First-principles data

PET-OMAD-S+D3(BJ) (machine-learned potential) predicts that ordered SnS1.5Se0.5 in P21/m, #11 has an energy relative to the P2/m order of -1.529 meV/atom.